Simulation summary

Mo/N-terminated β-Mo$_2$N(001) with an adsorbed layer of CH$_3$C, A = 1.08 nm² / rev-vdW-DF2 / work function (0.9 per nm²) 3.87 eV / mean Bader charge per adsorbate (0.9 per nm²) -0.94 e / work function (1.9 per nm²) 3.66 eV / mean Bader charge per adsorbate (1.9 per nm²) -0.95 e / work function (2.8 per nm²) 3.47 eV / mean Bader charge per adsorbate (2.8 per nm²) -0.95 e
nitrogen incorporated in place of oxygen in an amorphous Ga-Zn-O network (Ga-to-Zn ratio of 2 to 1), on a threefold O site with Ga neighbors at 1.84, 1.86 and 1.89 Å in the pristine host, Fermi energy at the conduction band edge, with respect to ½N$_2$ and ½O$_2$ / r2SCAN (remark: a learned potential made the glass; not checked against measurements, and a related check on crystals missed; one site in one model) / formation energy (charge +1) 5.93 eV / formation energy (charge -1) 3.69 eV
ZnGaInO$_4$ (P2/m), native O interstitial, cation-ordered structure, total magnetic moment 1 μB for q = -1 and 0 μB for q = -2 / r2SCAN (remark: one charge is never the lowest (negative U); such values missed their lab check) / emission width at 0 K (hole capture at charge -2) 0.36 eV
aqueous-phase scission of the Si-O linkage by F⁻ in the Si(CH$_3$)$_2$(OH)-OH cluster representing a low-κ organosilicate dielectric, associative pathway, 3 additional explicit waters, etchant concentration 1 mol/L / ωB97M-V/SMD//B3LYP-D4 (remark: this method missed its lab check) / Gibbs energy of the reactant complex relative to the separated reactants (25 °C) 24.0 kJ/mol / Gibbs energy of the first transition state relative to the separated reactants (Si-F forms, 25 °C) 77.0 kJ/mol / Gibbs energy of the intermediate relative to the separated reactants (adduct, 25 °C) 62.2 kJ/mol / Gibbs energy of the second transition state relative to the separated reactants (Si-O breaks, 25 °C) 96.1 kJ/mol / Gibbs energy of the product complex relative to the separated reactants (25 °C) 33.6 kJ/mol
β-Ga$_2$O$_3$ (C2/m), Pt substitutional on Ga, 1×10²⁰ defects per cm³ on octahedral gallium sites, each of charge +1, ignoring scattering by free electrons and holes / HSE06 (partly with r2SCAN force constants) + T-matrix and Boltzmann transport (remark: the same calculation in r2SCAN missed its lab check on dopants that give free carriers; the defect's scattering is probably a little low) / mean phonon-defect scattering rate from the force-constant change alone (1.5 THz) 0.58 ns⁻¹ / mean phonon-defect scattering rate from the force-constant change alone (2 THz) 2.6 ns⁻¹ / mean phonon-defect scattering rate from the force-constant change alone (3 THz) 9.9 ns⁻¹ / mean phonon-defect scattering rate from the force-constant change alone (4 THz) 38 ns⁻¹ / mean phonon-defect scattering rate from the force-constant change alone (6 THz) 50 ns⁻¹
surface reaction IrCl3(ads) + BH2(ads) → IrCl2(ads) + BH2Cl(ads) on Ir(111) / harmonic transition-state theory on optB88-vdW//rev-vdW-DF2 (remark: the same calculation in rev-vdW-DF2 missed its lab check on barriers; a bond is so stretched that an adsorbate may be little more than its pieces; only an estimate, as no saddle converged; further bonds break past the saddle) / log10 of the backward rate constant in s⁻¹ (300 °C, per site at unit coverages) 6.7
ordered Hf$_{0.5}$Zr$_{0.5}$O$_2$ (Pc), vacancy–Si defect pair (V$_{\mathrm{O}}$–Si$_{\mathrm{Hf}}$), polar orthorhombic phase, Hf and Zr in alternate (001) planes, charge 0, on the O site with 2 Hf at 2.04 to 2.13 Å and 1 Zr at 2.17 Å, atom: Hf with 6 O at 2.01 to 2.26 Å and 1 Si at 2.92 Å, 2.2 Å from the defect / PBEsol ΔSCF on r2SCAN geometries (remark: such values missed their lab check, which had only other elements; the frozen core may make Hf's shifts 10 to 20% too large) / core-level Hf 4f binding-energy shift (relative to the perfect crystal) 0.01 eV
amorphous In-Zn mixed oxide with a molar In-to-Zn ratio of 1:2, O vacancy holding one H (charge 0; as H on metal; the missing O was bonded to 1 In and 2 Zn; nearest metals Zn at 1.8 Å, Zn at 2.0 Å, In at 2.1 Å, In at 3.2 Å and Zn at 3.3 Å) / HSE06 on r2SCAN geometries (remark: not checked against measurements; a learned potential made the glass; it may ionize in a larger cell; this form is never the stable one in HSE06) / standard deviation of the whole ESR pattern from In, Ga and H hyperfine splittings 312.8 mT / standard deviation of the whole ESR pattern from In, Ga and H hyperfine splittings (without the nucleus that adds most) 157.0 mT / participation ratio of the spin (as a share of a cell of about 160 atoms) 0.066